{"formula": "LaBi2O4I", "sg": "P4/mmm, tetragonal", "case": "neutral iodine on the bismuth site, 32-atom cell, from the pure elements", "xc": "rVV10", "remark": "doubtful: it includes the strain energy of another functional's geometry", "E_f [eV]": 2.9}
{"formula": "Hf5Ga2C3", "sg": "P-1, triclinic", "case": "neutral hafnium interstitial, 30-atom cell, from the pure elements", "xc": "r2SCAN", "remark": "doubtful: it includes the strain energy of another functional's geometry", "E_f [eV]": 1.7}
{"formula": "TiNb3Mo4", "sg": "Pmmm, orthorhombic", "xc": "r²SCAN+SOC", "near-Fermi-level density of states (DOS, window half-width ≈ 0.4 eV) [states/eV per atom]": 0.941}
{"formula": "MgBeSe2", "sg": "P3m1", "case": "(11-20) surface, 9.7 Å film", "xc": "PBE0@PBE", "theoretical Eg^dir [eV]": 4.626}
{"formula": "Pb5Sn2Se6Te", "sg": "P1, triclinic", "case": "neutral selenium-site vacancy (site 6 of 6), 28-atom cell", "xc": "PBEsol", "average displacement of first-nearest-neighbor atoms away from the defect site [angstrom]": -0.093, "maximum host-atom displacement [angstrom]": 0.205}
{"formula": "Heusler Co2FeSi", "case": "manganese-on-cobalt substitution, 1 in 16", "xc": "r2SCAN", "near-Fermi-level density of states (DOS, window half-width ≈ 0.4 eV) [states/eV per atom]": 0.230, "spin polarization P close to the Fermi level [%]": 37.26, "net spin magnetisation per cell [μ_B]": 45.99, "maximum spin magnetic moment on a single atom [μ_B]": 3.083}
{"formula": "MgBeZn2Te4", "sg": "Pm", "xc": "PET-MAD-S 1.6 (machine-learned potential)", "transverse wave speed cT in a polycrystalline solid [km s⁻¹]": 2.127, "elastic-constant Debye temperature TD [K]": 232.2}
{"formula": "Ag2PbMnCl6", "sg": "R-3", "case": "(11-20) surface, 13.3 Å film", "xc": "HSE06", "ionization potential (IP) [eV]": 7.3}